| Crystal | System | Method | Remark | Result |
|---|---|---|---|---|
| reaction Ru(tmm)(CO)3* → Ru(CH2C(CH)CH2)(CO)3* + H* on Ru(0001) precovered with 7.5 CO per nm² | 1.59 nm² cell, tmm: trimethylenemethane | harmonic transition-state theory on r2SCAN+rVV10//rev-vdW-DF2 | the same calculation in rev-vdW-DF2 missed its lab check on clean surfaces' barriers; may be too fast, as any rise to the separated fragments isn't counted | log10 k_fwd (s⁻¹) at 200 °C 9.6; log10 k_fwd (s⁻¹) at 300 °C 10.3; log10 k_fwd (s⁻¹) at 400 °C 10.7; log₁₀ of the reaction probability per gas-surface collision at 300 °C, without blocking by the layer 0.0 |
| Rh(CO)(a) → Rh(a) + CO(a) on the (100) face of rhodium | - | harmonic transition-state theory on optB88-vdW//rev-vdW-DF2 | the same calculation in rev-vdW-DF2 missed its lab check on barriers | log10 k_fwd (s⁻¹) at 200 °C 11.1; log10 k_fwd (s⁻¹) at 300 °C 11.5; log10 k_fwd (s⁻¹) at 400 °C 11.7; base-10 logarithm of the per-site reverse rate constant in s⁻¹ at 300 °C and unit coverages 9.8 |